Relaxed structures from a DFT study of P on S's site at the S core of the 30° Shockley partial in ZnS (F-43m)

They can include metastable forms and reference structures, such as a clean host or a free molecule. Learned potentials proposed many of the starting structures, and made any amorphous part.

The defect in the dipole's cell (PS287Zn288, charge +1), relaxed in r2SCAN:
576
Lattice="20.4859 -18.6917 0.9476 19.2474 18.6917 -1.1336 0 0 15.2456" pbc="T T T"
Zn 12.669 9.68 -0.465
Zn 25.896 9.756 -0.526
S 12.693 12.037 -0.463
S 25.886 12.068 -0.486
S 21.549 5.833 -0.364
Zn 17.106 6.581 -0.366
Zn 23.728 6.635 -0.424
S 17.098 8.921 -0.401
S 23.707 8.955 -0.442
Zn 19.299 9.708 -0.396
S 19.317 12.045 -0.377
Zn 14.913 12.797 -0.39
Zn 21.519 12.842 -0.403
Zn 21.61 3.507 -0.279
S 21.565 15.176 -0.337
Zn 17.185 15.934 -0.302
S 17.439 -0.395 -0.052
S 24.026 -0.402 -0.075
Zn 19.608 0.389 -0.084
Zn 26.154 0.44 -0.106
Zn 13.035 0.369 -0.028
S 22.009 -3.501 0.093
Zn 17.57 -2.725 0.099
Zn 24.201 -2.739 0.114
S 15.4 -3.504 0.186
S 28.753 -3.444 0.218
Zn 15.427 -5.826 0.26
Zn 28.738 -5.829 0.304
S 13.256 -6.656 0.381
Zn 11.04 -2.813 0.373
S 11.023 -0.577 0.387
Zn 30.993 -2.779 0.538
Zn 8.848 -5.876 0.562
S 8.844 -3.564 0.643
S 35.447 -3.548 0.625
Zn 4.524 -2.711 0.749
S 31.183 -0.403 0.807
S 37.782 -0.416 0.756
Zn 35.612 0.379 0.801
S 4.627 -0.374 0.858
Zn 2.449 0.408 0.914
Zn 9.03 0.39 0.853
S 35.75 2.707 0.982
Zn 4.829 3.522 1.079
Zn 31.47 3.599 1.112
S 9.299 2.71 1.168
S 31.446 5.892 1.182
Zn 7.109 6.617 1.225
Zn 29.257 0.625 1.315
S 29.255 2.869 1.347
Zn 11.561 3.388 1.434
S 11.554 5.764 1.401
Zn 27.015 6.678 1.355
S 13.774 8.902 1.449
S 26.999 8.979 1.369
Zn 24.809 12.864 1.435
S 18.237 5.825 1.547
S 24.846 5.853 1.479
Zn 13.764 6.547 1.489
Zn 20.429 6.609 1.539
S 20.409 8.94 1.51
Zn 15.983 9.68 1.502
Zn 22.603 9.737 1.47
S 16.009 12.026 1.515
S 22.61 12.064 1.496
Zn 18.219 12.814 1.533
S 16.115 2.719 1.601
S 22.733 2.717 1.635
Zn 18.303 3.493 1.632
Zn 24.883 3.54 1.556
S 18.268 15.153 1.596
Zn 20.479 15.958 1.576
S 20.737 -0.401 1.83
S 27.326 -0.385 1.828
Zn 16.33 0.394 1.848
Zn 22.899 0.394 1.813
S 14.169 -0.37 1.925
S 23.09 -15.947 2.018
S 18.691 -3.507 2.01
S 25.359 -3.486 2.038
Zn 20.873 -2.732 1.987
Zn 18.71 -15.175 2.056
S 18.764 -12.845 2.126
S 25.373 -12.827 2.105
Zn 20.969 -12.053 2.096
S 20.987 -9.718 2.118
Zn 23.19 -8.942 2.12
S 23.186 -6.599 2.089
Zn 18.741 -5.837 2.092
Zn 25.389 -5.84 2.124
Zn 27.567 -2.753 2.086
Zn 14.223 -2.703 2.064
Zn 14.411 -12.045 2.212
S 27.619 -9.72 2.179
Zn 16.583 -8.937 2.167
S 16.553 -6.617 2.153
S 29.85 -6.607 2.227
S 14.391 -9.738 2.252
Zn 29.836 -8.977 2.274
Zn 12.107 -5.818 2.276
Zn 9.96 -8.96 2.395
Zn 32.077 -5.885 2.385
P 12.108 -3.531 2.362
S 32.115 -3.522 2.447
S 9.927 -6.664 2.451
Zn 34.357 -2.775 2.533
S 5.595 -3.503 2.641
Zn 7.814 -2.727 2.582
S 7.894 -0.389 2.723
S 34.489 -0.427 2.695
Zn 32.358 0.424 2.735
Zn 38.89 0.391 2.669
S 1.334 -0.394 2.807
Zn 5.728 0.413 2.778
Zn 34.7 3.519 2.897
S 5.928 2.748 2.987
S 32.485 2.732 3.001
Zn 8.171 3.494 3.06
S 8.211 5.842 3.139
Zn 30.348 6.67 3.104
S 28.139 5.92 3.249
S 10.454 8.924 3.246
Zn 28.118 3.635 3.266
Zn 10.444 6.558 3.29
Zn 12.669 9.679 3.347
Zn 25.896 9.758 3.285
S 12.693 12.036 3.348
S 25.889 12.07 3.33
S 12.73 2.648 3.39
S 14.897 5.791 3.407
S 21.549 5.833 3.447
Zn 17.099 6.574 3.446
Zn 23.729 6.635 3.387
S 17.094 8.916 3.411
S 23.707 8.955 3.37
Zn 19.296 9.705 3.417
S 19.313 12.041 3.435
Zn 14.912 12.796 3.421
Zn 21.515 12.84 3.409
S 19.439 2.714 3.549
S 26.006 2.744 3.467
Zn 14.938 3.443 3.483
Zn 21.612 3.507 3.532
S 21.556 15.173 3.473
Zn 17.183 15.934 3.508
S 17.465 -0.404 3.747
S 24.026 -0.402 3.736
Zn 19.626 0.388 3.724
Zn 26.154 0.44 3.706
Zn 12.986 0.329 3.815
Zn 21.997 -15.167 3.927
S 22.008 -3.501 3.904
Zn 17.562 -2.734 3.906
Zn 24.2 -2.74 3.925
S 19.785 -15.966 3.954
S 22.062 -12.83 3.997
Zn 17.682 -12.054 4.039
Zn 24.275 -12.051 4.01
S 24.302 -9.707 4.028
Zn 19.88 -8.943 4.025
S 19.861 -6.611 3.999
S 26.524 -6.587 4.041
Zn 22.057 -5.84 3.988
S 15.388 -3.517 3.978
S 28.753 -3.443 4.029
S 15.48 -12.854 4.107
S 17.682 -9.728 4.067
Zn 26.514 -8.945 4.079
Zn 15.427 -5.837 4.056
Zn 28.737 -5.829 4.115
Zn 13.284 -8.961 4.162
S 13.252 -6.659 4.162
S 11.077 -9.722 4.287
Zn 11.034 -2.804 4.256
Zn 30.993 -2.779 4.35
Zn 8.849 -5.855 4.368
S 35.446 -3.548 4.436
S 8.821 -3.547 4.484
Zn 4.515 -2.713 4.559
S 31.183 -0.403 4.619
S 37.78 -0.416 4.565
Zn 35.612 0.379 4.612
S 11.023 -0.54 4.659
S 4.601 -0.376 4.665
Zn 2.429 0.41 4.721
Zn 8.955 0.405 4.675
S 35.749 2.708 4.793
Zn 4.823 3.525 4.893
Zn 31.471 3.598 4.924
S 9.282 2.721 4.98
S 31.447 5.891 4.995
Zn 7.109 6.614 5.044
Zn 29.257 0.625 5.128
S 29.255 2.869 5.159
Zn 11.553 3.382 5.249
S 11.552 5.759 5.214
Zn 27.018 6.684 5.166
S 27.008 8.987 5.18
Zn 24.803 12.86 5.245
S 24.85 5.856 5.29
Zn 13.761 6.545 5.3
Zn 20.427 6.606 5.35
S 13.773 8.901 5.26
S 20.407 8.936 5.321
Zn 15.981 9.679 5.313
Zn 22.601 9.733 5.281
S 16.007 12.025 5.327
S 22.605 12.06 5.308
Zn 18.216 12.813 5.344
S 16.115 2.701 5.409
S 22.735 2.718 5.447
Zn 18.301 3.487 5.44
Zn 24.885 3.543 5.367
S 18.235 5.82 5.358
S 18.264 15.152 5.408
Zn 20.475 15.959 5.388
S 20.739 -0.4 5.646
S 27.326 -0.385 5.64
Zn 16.365 0.375 5.645
Zn 22.901 0.395 5.627
S 14.229 -0.434 5.712
S 23.084 -15.946 5.83
S 18.689 -3.508 5.82
S 25.358 -3.486 5.849
Zn 20.873 -2.732 5.797
Zn 18.709 -15.175 5.866
S 18.763 -12.845 5.937
S 25.371 -12.824 5.917
Zn 20.969 -12.052 5.906
S 20.986 -9.717 5.929
Zn 23.19 -8.942 5.931
S 23.185 -6.599 5.9
Zn 18.74 -5.838 5.902
Zn 25.388 -5.84 5.935
Zn 14.286 -2.759 5.898
Zn 27.567 -2.752 5.897
Zn 14.411 -12.045 6.022
S 27.618 -9.723 5.993
Zn 16.583 -8.94 5.977
S 16.55 -6.619 5.959
S 29.85 -6.608 6.038
S 14.39 -9.737 6.061
Zn 29.836 -8.977 6.086
Zn 12.172 -5.925 6.096
S 12.152 -3.636 6.134
Zn 9.966 -8.946 6.204
Zn 32.076 -5.885 6.197
S 9.952 -6.641 6.257
S 32.115 -3.523 6.258
Zn 34.357 -2.775 6.345
Zn 7.769 -2.709 6.391
S 5.567 -3.509 6.458
S 7.811 -0.382 6.538
S 34.489 -0.427 6.507
Zn 32.359 0.424 6.547
Zn 38.884 0.391 6.48
S 1.326 -0.393 6.62
Zn 5.671 0.422 6.597
Zn 34.7 3.52 6.708
S 32.485 2.732 6.813
S 5.916 2.754 6.803
Zn 8.169 3.479 6.887
Zn 30.348 6.673 6.915
S 8.21 5.832 6.957
Zn 28.118 3.637 7.077
S 28.14 5.923 7.061
Zn 10.442 6.555 7.102
S 10.453 8.921 7.057
Zn 25.899 9.759 7.096
S 25.894 12.072 7.137
S 12.758 2.662 7.195
S 14.904 5.8 7.217
Zn 23.73 6.637 7.199
S 17.096 8.919 7.222
S 23.71 8.956 7.18
Zn 12.667 9.678 7.158
Zn 19.297 9.706 7.228
S 12.692 12.035 7.159
S 19.311 12.041 7.247
Zn 14.911 12.796 7.232
Zn 21.513 12.839 7.221
S 26.007 2.745 7.278
Zn 14.958 3.457 7.291
Zn 21.613 3.508 7.343
S 21.551 5.834 7.258
Zn 17.106 6.578 7.257
S 21.546 15.171 7.288
Zn 17.183 15.934 7.321
S 19.439 2.715 7.36
Zn 19.627 0.389 7.541
Zn 26.155 0.441 7.518
S 17.466 -0.404 7.57
S 24.027 -0.401 7.55
Zn 13.093 0.354 7.58
Zn 21.993 -15.165 7.739
S 22.007 -3.5 7.716
Zn 17.575 -2.732 7.724
Zn 24.2 -2.739 7.736
S 11.009 -0.566 7.706
S 19.781 -15.966 7.766
S 22.061 -12.828 7.809
Zn 24.273 -12.05 7.822
S 24.301 -9.706 7.84
Zn 19.88 -8.942 7.836
S 19.86 -6.61 7.81
Zn 22.056 -5.839 7.799
S 15.405 -3.528 7.81
S 28.752 -3.443 7.84
S 15.479 -12.852 7.918
Zn 17.682 -12.053 7.85
S 17.681 -9.727 7.879
Zn 26.513 -8.945 7.891
S 26.524 -6.587 7.852
Zn 15.449 -5.849 7.877
Zn 28.737 -5.829 7.927
Zn 13.292 -8.977 7.984
S 13.275 -6.674 8.001
Zn 11.049 -2.829 8.027
S 11.078 -9.717 8.097
Zn 8.852 -5.854 8.175
S 35.446 -3.548 8.248
Zn 30.993 -2.779 8.161
S 8.839 -3.545 8.264
Zn 4.501 -2.712 8.376
S 31.183 -0.402 8.43
S 37.781 -0.416 8.38
Zn 35.612 0.379 8.424
S 4.575 -0.377 8.487
Zn 2.411 0.414 8.54
Zn 9.03 0.362 8.46
S 35.749 2.708 8.604
Zn 4.818 3.529 8.709
Zn 31.471 3.599 8.736
S 9.314 2.688 8.79
S 31.447 5.893 8.806
Zn 29.258 0.627 8.939
Zn 7.109 6.613 8.857
S 29.255 2.871 8.97
S 11.556 5.759 9.023
Zn 27.02 6.687 8.978
S 27.011 8.991 8.991
Zn 11.574 3.381 9.059
S 24.851 5.858 9.102
Zn 13.764 6.547 9.11
S 13.774 8.903 9.071
S 20.41 8.938 9.132
Zn 15.982 9.68 9.125
Zn 22.604 9.736 9.091
S 16.007 12.026 9.139
S 22.61 12.062 9.117
Zn 24.808 12.864 9.053
S 16.116 2.705 9.222
Zn 24.885 3.544 9.179
S 18.238 5.821 9.169
Zn 20.429 6.607 9.161
Zn 18.216 12.814 9.156
S 18.264 15.153 9.222
Zn 20.475 15.959 9.205
S 22.734 2.719 9.259
Zn 18.304 3.487 9.252
Zn 22.9 0.397 9.441
S 14.183 -0.417 9.519
S 20.739 -0.399 9.463
S 27.327 -0.384 9.452
Zn 16.337 0.377 9.454
S 23.078 -15.943 9.643
S 18.694 -3.508 9.638
Zn 20.876 -2.731 9.612
Zn 18.709 -15.174 9.679
S 18.763 -12.844 9.749
S 25.369 -12.822 9.73
Zn 20.969 -12.052 9.719
S 20.985 -9.716 9.741
Zn 23.189 -8.941 9.743
S 23.184 -6.598 9.711
Zn 18.748 -5.837 9.718
Zn 25.388 -5.839 9.747
S 25.358 -3.485 9.66
Zn 27.567 -2.752 9.709
Zn 14.282 -2.74 9.706
Zn 14.413 -12.048 9.837
S 27.618 -9.723 9.804
Zn 16.587 -8.943 9.794
S 16.56 -6.621 9.783
S 29.85 -6.608 9.849
S 14.395 -9.74 9.882
Zn 29.835 -8.978 9.897
Zn 12.165 -5.896 9.909
S 12.141 -3.598 9.912
Zn 9.97 -8.941 10.016
Zn 32.076 -5.885 10.008
S 9.954 -6.634 10.066
S 32.115 -3.523 10.069
Zn 34.357 -2.775 10.157
Zn 7.793 -2.703 10.19
S 5.585 -3.505 10.261
S 7.846 -0.381 10.319
S 34.49 -0.427 10.32
Zn 38.884 0.391 10.297
S 1.326 -0.393 10.443
Zn 5.701 0.417 10.385
Zn 32.359 0.424 10.359
Zn 34.7 3.519 10.521
S 32.485 2.732 10.624
S 5.927 2.751 10.607
Zn 8.185 3.465 10.685
Zn 30.349 6.676 10.727
S 8.215 5.823 10.763
Zn 28.118 3.639 10.888
S 28.141 5.925 10.872
Zn 10.443 6.555 10.91
S 10.454 8.921 10.868
Zn 25.9 9.76 10.908
S 25.895 12.073 10.947
S 12.762 2.672 11.01
S 14.907 5.805 11.028
Zn 23.73 6.637 11.01
S 17.099 8.921 11.033
S 23.711 8.957 10.992
Zn 12.668 9.679 10.969
Zn 19.3 9.708 11.039
S 12.692 12.036 10.971
Zn 14.912 12.797 11.044
Zn 21.518 12.842 11.03
S 26.007 2.747 11.09
Zn 14.959 3.461 11.104
S 21.551 5.834 11.07
Zn 17.108 6.581 11.068
S 19.316 12.044 11.057
S 21.562 15.175 11.098
Zn 17.183 15.934 11.134
S 19.437 2.714 11.174
Zn 21.611 3.507 11.155
Zn 26.155 0.442 11.33
S 10.972 -0.55 11.449
S 17.445 -0.401 11.38
S 24.027 -0.4 11.362
Zn 13.026 0.354 11.406
Zn 19.612 0.388 11.352
S 22.011 -3.5 11.529
Zn 17.569 -2.729 11.536
Zn 24.202 -2.738 11.548
S 19.781 -15.966 11.579
Zn 21.993 -15.165 11.554
S 22.06 -12.828 11.622
Zn 24.273 -12.05 11.636
Zn 19.882 -8.942 11.65
S 19.863 -6.61 11.626
Zn 22.058 -5.839 11.612
S 15.394 -3.517 11.619
S 15.481 -12.854 11.732
Zn 17.683 -12.054 11.664
S 17.683 -9.727 11.695
S 24.301 -9.705 11.652
Zn 26.513 -8.944 11.702
S 26.524 -6.586 11.663
Zn 15.446 -5.84 11.692
Zn 28.737 -5.829 11.738
S 28.753 -3.443 11.652
Zn 13.29 -8.962 11.796
S 13.267 -6.655 11.81
Zn 11.034 -2.766 11.827
S 11.079 -9.713 11.908
Zn 8.853 -5.854 11.989
Zn 30.993 -2.779 11.972
S 8.842 -3.547 12.071
S 35.446 -3.548 12.06
Zn 4.521 -2.71 12.181
S 31.183 -0.403 12.242
S 37.781 -0.416 12.195
Zn 35.612 0.379 12.238
S 4.611 -0.375 12.295
Zn 9.075 0.368 12.27
Zn 2.438 0.41 12.352
S 35.749 2.707 12.417
Zn 4.828 3.524 12.514
Zn 31.471 3.6 12.546
S 9.312 2.699 12.605
S 31.447 5.893 12.616
Zn 29.258 0.627 12.749
Zn 7.112 6.611 12.66
S 29.256 2.871 12.781
S 11.557 5.768 12.834
Zn 27.019 6.687 12.79
S 27.01 8.99 12.803
Zn 11.567 3.393 12.862
S 24.85 5.858 12.913
Zn 13.766 6.551 12.921
S 13.775 8.906 12.882
S 20.41 8.939 12.943
Zn 15.984 9.682 12.936
Zn 22.604 9.737 12.902
S 16.01 12.028 12.95
S 22.611 12.064 12.928
Zn 24.81 12.864 12.863
S 16.113 2.706 13.035
Zn 24.884 3.544 12.99
S 18.237 5.821 12.981
Zn 20.429 6.608 12.973
Zn 18.22 12.815 12.967
S 18.27 15.154 13.032
Zn 20.482 15.959 13.013
S 22.734 2.719 13.07
Zn 18.301 3.487 13.066
S 14.162 -0.413 13.334
S 20.732 -0.398 13.271
S 27.328 -0.385 13.263
Zn 16.32 0.377 13.272
Zn 22.895 0.396 13.25
S 18.693 -3.505 13.446
Zn 20.875 -2.73 13.422
S 23.087 -15.945 13.452
Zn 18.709 -15.175 13.492
S 25.373 -12.825 13.54
Zn 20.969 -12.052 13.532
S 23.186 -6.599 13.524
Zn 18.743 -5.835 13.53
S 25.36 -3.486 13.472
Zn 27.568 -2.752 13.52
Zn 14.283 -2.735 13.528
S 18.764 -12.845 13.562
Zn 14.412 -12.044 13.647
S 20.987 -9.717 13.554
S 27.619 -9.725 13.613
Zn 16.584 -8.936 13.606
Zn 23.19 -8.941 13.555
S 16.553 -6.614 13.597
Zn 25.389 -5.839 13.558
S 14.392 -9.736 13.69
Zn 29.836 -8.978 13.708
S 29.85 -6.609 13.661
Zn 12.163 -5.89 13.731
S 12.131 -3.585 13.707
Zn 9.969 -8.941 13.829
Zn 32.076 -5.886 13.819
S 9.952 -6.635 13.879
S 32.115 -3.523 13.881
Zn 34.356 -2.776 13.968
Zn 7.806 -2.71 13.998
S 5.596 -3.502 14.075
S 7.896 -0.384 14.138
S 34.488 -0.428 14.131
Zn 38.893 0.39 14.107
Zn 5.734 0.413 14.2
Zn 32.358 0.424 14.17
S 1.338 -0.393 14.25
Zn 34.7 3.52 14.332
S 5.933 2.749 14.418
S 32.485 2.732 14.435
Zn 8.181 3.482 14.491
Zn 30.349 6.673 14.537
S 8.215 5.834 14.574
Zn 28.118 3.637 14.699
S 28.14 5.922 14.683
Zn 10.445 6.558 14.722
S 10.455 8.924 14.68
S 12.749 2.674 14.819
S 14.904 5.804 14.839
S 26.007 2.745 14.9
Zn 14.953 3.46 14.916
S 19.436 2.716 14.986
S 19.786 -15.967 15.389
Zn 21.998 -15.167 15.363
S 22.063 -12.831 15.432
Zn 24.275 -12.052 15.445
S 19.863 -6.61 15.435
Zn 22.058 -5.839 15.423
S 15.48 -12.854 15.542
Zn 17.682 -12.053 15.474
S 17.683 -9.728 15.503
S 24.302 -9.707 15.463
Zn 19.881 -8.942 15.46
Zn 26.514 -8.945 15.511
S 26.525 -6.587 15.474
Zn 13.286 -8.956 15.605
S 11.077 -9.718 15.72
